DFT results

compound, symmetry, functional, remark, formation energy from the elements [eV per atom], experimental value
L12 Pt3In, Pm-3m, PBE, -, -0.4, -
orthorhombic Co₃NiSi₈, "Pmmm, #47", r2SCAN, doubtful: it includes the strain energy of another functional's geometry, -0.4, -
Sr3AlN3, P63/m, PBE, doubtful: it includes the strain energy of another functional's geometry, -1.0, -
orthorhombic Pr₃CoGe₂, "Pnma, #62", PBE, -, -0.6, -
orthorhombic Au₂Ag₃In₃, "Pmm2, #25", PBEsol, -, -0.1, -
monoclinic Mg₁₀TlIn, "C2, #5", PBEsol, -, 0.0, -
rhombohedral K₄AlTaCl₁₂, "R3̄m, #166", AM05, doubtful: it includes the strain energy of another functional's geometry, -1.8, -
ErNi4Au, F-43m, MACE-MPA-0 (machine-learned potential), -, -0.4, -
triclinic CsKCoF₄, "P1, #1", PBE+U, -, -2.7, -
TiVCd, I4mm, PBE, doubtful: it includes the strain energy of another functional's geometry, 0.1, -
tetragonal KNaLi₂Se₂, "P4mm, #99", PBE+D3(BJ), -, -1.2, -
orthorhombic K₄P₃, "Cmcm, #63", PBE, -, -0.4, -
ZrMo3Si8, C222, PBE, doubtful: it includes the strain energy of another functional's geometry, -0.4, -
Al2Ga2N3As, Cm, LDA, -, -0.7, -
tetragonal ordered W₀.₅Mo₀.₅O₃, "P4/n, #85", TPSS, -, -2.0, -
monoclinic ZrO₂, "C2/m, #12", LAK, doubtful: it includes the strain energy of another functional's geometry, -3.8, ZrO2 (phase not stated): formation enthalpy = -1080 kJ/mol (298 K)